Crystal, System, Theory, Remark, Segregation energy from the ninth atomic layer to the top atomic layer (negative if favourable) [eV], Segregation energy from the ninth atomic layer to the second atomic layer (negative if favourable) [eV], Segregation energy from the ninth atomic layer to the third atomic layer (between the dimer rows) (negative if favourable) [eV], Segregation energy from the ninth atomic layer to the third atomic layer (under a dimer row) (negative if favourable) [eV], Segregation energy from the ninth atomic layer to the fourth atomic layer (between the dimer rows) (negative if favourable) [eV], Segregation energy from the ninth atomic layer to the fourth atomic layer (under a dimer row) (negative if favourable) [eV]
clean Ge(001)-2×1, "neutral Si atom on Ge's site, 1.28 nm² cell", r2SCAN+rVV10, this method missed its lab check, 0.23, 0.05, 0.03, -0.01, 0.04, -0.03